[DD-PBE0 on HSE06 geometries] monoclinic ZrO2 in P21/c, Cl on O's site, charge 0, spin 1/2, on the O site with 3 Zr at a mean 2.09 Å, about C1 symmetry, nucleus: Zr with 7 O at 2.06 to 2.30 Å, 5.58 Å from the atom with the most spin (remark: hardly checked against measurements for such a metal; the orbital term is left out, and may be large; the isotropic part lacks core polarization): ⁹¹Zr anisotropic hyperfine coupling constant b (A∥ = a + 2b) = 0.32 MHz
[DFT-HSE06] ordered Hf0.5Zr0.5O2 in Pc, Mg at the Hf position, polar orthorhombic phase, Hf and Zr in alternate (001) planes, charge -1, spin 1/2, about C1 symmetry, nucleus: Zr with 7 O at 2.01 to 2.28 Å, 2.28 Å from the atom with the most spin (remark: the isotropic part lacks core polarization): ⁹¹Zr anisotropic hyperfine coupling constant b (A∥ = a + 2b) = 0.22 MHz